Computed values

r2SCAN run on selenium-substituted monoclinic HfO₂, space group P21/c, with Se on 1.56% of anion sites, no external stress, supercell composition Hf₃₂O₆₃Se (remark: not checked against measurements) finished: energy relative to the polar Pca21 phase = -65.4 meV per formula unit
PBEsol on HSE06 geometries run on bixbyite In2O3 in Ia-3, Os on In's site, charge +1, spin 1, on the In site with 6 O at a mean 2.18 Å, about Ci symmetry, nucleus: In with 6 O at 2.12 to 2.29 Å, 3.36 Å from the atom with the most spin, mean of 2 alike finished: quadrupole coupling eQVzz/h of ¹¹⁵In = 159 MHz, net spin on the atom (in its Voronoi cell) = 0.014 electrons
rev-vdW-DF2//r²SCAN+rVV10 run on hydroxylated α-Al₂O₃(0001) (5.1 terminal OH nm⁻², 5.1 bridging OH nm⁻²), reaction O-H* + ZrCl4 → O-ZrCl3* + HCl (first ligand exchange), A_cell = 1.37 nm² (remark: not checked against measurements) finished: reaction energy (from the separated reactants to the separated products) = -0.48 eV, reaction energy (from the separated reactants to the adsorbed products, before desorption) = -0.80 eV, desorption energy of the gaseous product = 0.33 eV
rev-vdW-DF2 run on SiBr₄(a) → SiBr₃(a) + Br(a) on the Mo(111) facet (remark: this method missed its lab check; it probably has a faster way to split; no saddle, as the path falls straight to the products; a reactant or product has no intact minimum; further bonds break past the saddle) finished: energy of the proposed path's top relative to the gas-phase reactant = -0.66 eV
DD-PBE0 on r²SCAN+rVV10 geometries run on perovskite BaZrO₃ with 1 substitutional In_Zr and 1 interstitial H in 8 formula units, cell relaxed to zero stress, most favorable configuration found, in space group Pm (remark: not checked against measurements) finished: calculated band gap = 5.07 eV
PBEsol run on polar orthorhombic (Pca21) Hf0.5Zr0.5O2 with Sn on 6.25% of the cation sites, (111) film at +2% biaxial strain, one quasi-random Hf15Zr15Sn2O64 cell, single domain, axis 1 the long one and 3 along the polarization as counted from fluorite (remark: not checked against measurements) finished: piezoelectric constant e33 = -1.92 C/m², piezoelectric constant e31 = -3.26 C/m², piezoelectric constant e32 = -2.12 C/m², piezoelectric constant e15 = -0.52 C/m², piezoelectric constant e24 = 0.61 C/m²
r2SCAN run on HfN (hafnium nitride) in Fm3̄m, under (110)[11̄0] shear, all other stress components relaxed finished: strain energy (at 1.4% shear strain) = 1.9 meV/atom, strain energy (at 3.5% shear strain) = 11.4 meV/atom, strain energy (at 7% shear strain) = 43.9 meV/atom
HSE06-D3(BJ)//r²SCAN+rVV10 with a CCSD(T) cluster correction run on amorphous Si3N4 with 4.3 NH2 and 4.3 NH per nm², etch step (*N)3Si(NH2) + HCl(g) → (*N)3SiCl + NH3(g) (HCl replacing NH2), at the Si that starts bonded to N at 1.72, N at 1.75, N at 1.77 and N at 1.77 Å, whose 1.72 Å bond breaks, 1.16 nm² cell (remark: r2SCAN+rVV10 missed its lab check on barriers; a higher saddle may lie on the way; its edge-sharing tetrahedra may be unusually reactive; one patch of a glass that a learned potential made; one site of one small amorphous model; the saddle covers only a later part of the step; the saddle covers only part of the step; the surface is metastable, as it has a lower form) finished: reverse barrier (from the adsorbed products) = 1.63 eV
RPBE//rev-vdW-DF2 run on CH₃-precovered (7.4 nm⁻²), Si-terminated Mo₃Si(110) with adsorbed MoCl₄, slab cell with a surface area of 1.35 nm² (remark: the same calculation in rev-vdW-DF2 missed its lab check on clean surfaces; the layer has a lower arrangement that the search missed) finished: adsorption energy (negative if bound) = 0.22 eV
transition-state theory on rev-vdW-DF2//r²SCAN+rVV10 run on 4H-SiC(0001), with one H on each top Si atom, reaction Si-H* + SiH3(NiPr2) → Si-SiH3* + HNiPr2 (ligand exchange on a hydrogen-ended surface), 0.98 nm² cell (remark: not checked against measurements; a lower path may exist; on the hexagonally stacked one of this polytype's two terraces) finished: log10 of the rate constant of crossing the barrier in s⁻¹ (from the adsorbed state, 100 °C) = -14.4, log10 of the rate constant of crossing the barrier in s⁻¹ (from the adsorbed state, 200 °C) = -8.8, log10 of the rate constant of crossing the barrier in s⁻¹ (from the adsorbed state, 300 °C) = -5.2, log10 of the rate constant of crossing the barrier in s⁻¹ (from the adsorbed state, 400 °C) = -2.7
r2SCAN run on monoclinic gallium oxide, lithium dopant on a gallium site (Li_Ga), defect charge 0, Ga site with coordination number 4, local symmetry Cs finished: mean distance from Li to 4 O neighbours (for the defect's Li) = 1.895 Å, net spin moment = 2 μB
DD-r²SCAN run on low quartz (silica), tin–fluorine complex (Sn_Si–F_O), overall spin moment 1 μB when the defect charge is 0, 0 μB when it is -1, metastable arrangement when it is 0 (remark: it has rearranged away from the named sites; one vibration describes it poorly; such barriers missed their lab check, and real ones can be far lower) finished: classical capture barrier from the configuration-coordinate curves (electron capture at charge 0) = 2.02 eV, Marcus capture barrier (electron capture at charge 0) = 1.43 eV